First-principles data

At the HSE level, a normal Si-Si bond with an extra F atom near the interface of SiO2 on the (001) face of Si0.75Ge0.25 strained to Si (located in Si0.75Ge0.25, interface 1 at a distance of 1.5 Å) (remark: one site in one model; the passivant doesn't stay bonded at the defect; the defect moves or rebonds away from this site; not checked against measurements) shows a F binding energy, E_F at the valence band top of Si0.75Ge0.25, reference interstitial F 8.4 Å into Si0.75Ge0.25, positive when bound of 1.35 eV.